First-principles data

According to r2SCAN meta-GGA, the (001) surface plane of Al2 Mo5 W1 [P-4m2] (terminated by a half layer of Mo, with Mo$_2$Al beneath) has a shift of the outer Mo atoms toward the vacuum, relative to the slab midplane of -0.14 angstrom.

At the r2SCAN meta-GGA level, the (0001) surface plane of Ba3 Mn1 N3 [P6$_3$/m] (Ba3 Mn1 N3-terminated, with Ba3 Mn1 N3 beneath) shows a shift of the outer Ba atoms toward the vacuum, relative to the slab midplane of 0.00 angstrom, a shift of the outer Mn atoms toward the vacuum, relative to the slab midplane of -0.17 angstrom and a shift of the outer N atoms toward the vacuum, relative to the slab midplane of -0.13 angstrom.

At the r2SCAN meta-GGA level, the (01-12) surface of K8Na3Tl13 [R-3m] (ending in half a plane of Na over K) shows a shift of the outer Na atoms toward the vacuum, relative to the slab midplane of 0.15 angstrom.

At the r2SCAN+U level, the (101) surface of Ba3Fe2O6 [I4/mmm] (ending in FeO over O) shows a shift of the outer Fe atoms toward the vacuum, relative to the slab midplane of -0.19 angstrom and a shift of the outer O atoms toward the vacuum, relative to the slab midplane of 0.04 angstrom.